Simulation summary

formula  symmetry  case  experiment  method  remark  result
GeSb2Te4  R3m  -  -  rVV10  -  lowest optical phonon at the zone centre (negative if imaginary) 31.87 cm⁻¹
K2InI5 (potassium indium iodide)  C2, no. 5  -  -  PET-MAD-S 1.6 (machine-learned potential)  -  shear modulus (Hill average) 2.98 GPa; Young's modulus (Hill average) 7.88 GPa; Poisson's ratio (Hill average) 0.320; longitudinal speed of sound in a polycrystal 1.804 km/s; transverse speed of sound in a polycrystal 0.928 km/s; elastic Debye temperature 84.23 K
Ti2Nb4CN5  P3m1  -  -  DFT (r2SCAN)  -  density 7.143 g/cm³; mean distance to the nearest neighbour 2.194 Å; lattice constant a 2.955 Å; lattice constant c 16.89 Å; mean distance from the Nb site to its 6 nearest neighbours 2.223 Å
Na2MgH4 (sodium magnesium hydride)  I4/mmm, no. 139  -  -  DFT (LDA)  doubtful  mean electron mass 0.56 electron masses
Br4I2NaRb2Rh  C2/m, no. 12  -  -  optB88-vdW  doubtful  hole mass (harmonic mean over directions) 3.009 m_e
Mn-Co compound MnCo  Pmma, no. 51  pressure: 2 GPa  -  HSE12  -  computed band gap 0.00 eV
2H-Se2W  P6_3/mmc, no. 194  under uniaxial strain of -3% in the [0001] direction  unstrained Se2W (2H, P63/mmc): smallest direct gap 1.71 eV (77 K, A exciton transition energy, exciton binding not added)  r²SCAN+rVV10  -  computed smallest direct gap 1.541 eV
AgAsS4Zn  I-4, no. 82  -  -  DFT-PBEsol  -  static permittivity 11.3
Ba2O8IBr3  C2  -  -  DFT (r2SCAN)  -  volume 20.0 Å³ per atom
Ti2TaPd3Ge3 (titanium tantalum palladium germanide)  Amm2, no. 38  -  -  r²SCAN+SOC  -  density of states within about 0.2 eV of the Fermi level 0.464 states/eV per atom
A15 IrV3  Pm-3n, no. 223  -  -  PET-OMat-S (machine-learned potential)  -  lowest optical phonon at the zone centre (negative if imaginary) 131.8 cm⁻¹
BaTiO3 (barium titanium oxide)  Amm2, no. 38  -  refractive index 2.395 (orthorhombic, at 589 nm, least principal value); BaTiO3 (P4mm): electronic permittivity 5.8 (square of refractive index)  DFT (r2SCAN)  -  lowest optical phonon at the zone centre (negative if imaginary) -74.12 cm⁻¹; mean electronic relative permittivity 5.295; long-wavelength refractive index (mean over directions) 2.301
Al2Ga3P2Sb3  R3m, no. 160  -  -  DD-RSH-CAM+SOC  -  computed smallest direct gap 0.514 eV
monoclinic Lu2O3  C2/m, no. 12  -  Lu2O3 (cubic, Ia-3): band gap 5.8 eV  WC  -  computed band gap 3.89 eV
SrIr2Si2  I4/mmm  -  -  DFT-PBEsol  -  energy of formation -0.90 eV per atom
GeTiO3  R-3  -  -  vdW-DF-cx  -  volume 13.9 Å³ per atom